Calculations on a-Al2O3–HfO2 (81.8 mol% Al2O3, 18.2 mol% HfO2) with r2SCAN with HSE06's shift (remark: a learned potential made the glass) yield a computed Tauc gap of 6.07 eV and a refractive index n at λ = 633 nm of 1.726.
Calculations on a-Ge26As18Se56 (at.%) with r2SCAN with HSE06's shift (remark: a learned potential made the glass; this method failed a lab check: Tauc gap, between like materials) yield a computed Tauc gap of 1.53 eV.
With r2SCAN with HSE06's shift, we obtain for a-TiO2–ZrO2 (50 mol% TiO2, 50 mol% ZrO2) (remark: a learned potential made the glass) a computed Tauc gap of 4.26 eV and a refractive index n at λ = 633 nm of 2.304.
With r2SCAN with HSE06's shift, we obtain for a-ZrO2–Al2O3 (75.8 mol% ZrO2, 24.2 mol% Al2O3) (remark: a learned potential made the glass) a computed Tauc gap of 5.27 eV and a refractive index n at λ = 633 nm of 2.027.
With r2SCAN with HSE06's shift, we obtain for a-La2O3–Nb2O5–TiO2 (30.5 mol% La2O3, 25.8 mol% Nb2O5, 43.8 mol% TiO2) (remark: a learned potential made the glass) a computed Tauc gap of 4.40 eV and a refractive index n at λ = 633 nm of 2.167.
Calculations on a-SiO2–Al2O3–B2O3 (83 mol% SiO2, 10.5 mol% Al2O3, 6.4 mol% B2O3) with r2SCAN with HSE06's shift (remark: a learned potential made the glass) yield a computed Tauc gap of 7.08 eV and a refractive index n at λ = 633 nm of 1.502.
Calculations on a-SiO2–Al2O3–SrO (59.9 mol% SiO2, 19.8 mol% Al2O3, 20.4 mol% SrO) with r2SCAN with HSE06's shift (remark: a learned potential made the glass) yield a computed Tauc gap of 6.34 eV and a refractive index n at λ = 633 nm of 1.566.
With r2SCAN with HSE06's shift, we obtain for a-HfO2–ZrO2–La2O3 (60.3 mol% HfO2, 33.9 mol% ZrO2, 5.8 mol% La2O3) (remark: a learned potential made the glass) a computed Tauc gap of 5.30 eV and a refractive index n at λ = 633 nm of 2.120.
Calculations on a-HfO2–ZrO2–Al2O3 (43.8 mol% HfO2, 43.8 mol% ZrO2, 12.4 mol% Al2O3) with r2SCAN with HSE06's shift (remark: a learned potential made the glass) yield a computed Tauc gap of 5.34 eV and a refractive index n at λ = 633 nm of 2.052.
With r2SCAN with HSE06's shift, we obtain for amorphous Al71Hf29 oxide (remark: a learned potential made the glass) a computed Tauc gap of 5.79 eV and a refractive index n at λ = 633 nm of 1.822.
With r2SCAN with HSE06's shift, we obtain for a-In2O3–SnO2–ZrO2 (38.9 mol% In2O3, 34.7 mol% SnO2, 26.4 mol% ZrO2) (remark: a learned potential made the glass) a computed Tauc gap of 2.75 eV and a refractive index n at λ = 633 nm of 2.091.
With r2SCAN with HSE06's shift, we obtain for a-Ge25As15Te60 (at.%) (remark: a learned potential made the glass; this method failed a lab check: Tauc gap, between like materials) a computed Tauc gap of 0.665 eV.
Calculations on a-Ge6As33Se61 (at.%) with r2SCAN with HSE06's shift (remark: a learned potential made the glass; this method failed a lab check: Tauc gap, between like materials) yield a computed Tauc gap of 1.65 eV.
With r2SCAN with HSE06's shift, we obtain for amorphous Al33Ti30Hf26Ta11 oxide (remark: a learned potential made the glass) a computed Tauc gap of 4.27 eV and a refractive index n at λ = 633 nm of 2.069.
Calculations on a-Al0.72Zr0.22Hf0.06O0.87N0.51 with r2SCAN with HSE06's shift (remark: a learned potential made the glass) yield a computed Tauc gap of 3.81 eV and a refractive index n at λ = 633 nm of 2.043.
Calculations on amorphous Al46Zr30Si15Hf9 oxide with r2SCAN with HSE06's shift (remark: a learned potential made the glass) yield a computed Tauc gap of 5.52 eV and a refractive index n at λ = 633 nm of 1.868.